| compound | space group | method | result |
|---|---|---|---|
| ClGe | P$\bar{3}$m1 | r²SCAN+rVV10 | density 3.21 g/cm³; energy above competing phases 53 meV/atom; cohesive energy 3.36 eV/atom |
| Au$_{2}$I$_{4}$Pt | I4/m | r²SCAN+D4 | density 6.51 g/cm³ |
| K2Cu3SiF12 | Pn-3m | r²SCAN+rVV10 | density 3.73 g/cm³; cohesive energy 4.24 eV/atom |
| F$_{6}$NaOs | R$\bar{3}$ | r²SCAN+rVV10 | density 4.93 g/cm³; energy above competing phases -155 meV/atom; cohesive energy 4.24 eV/atom |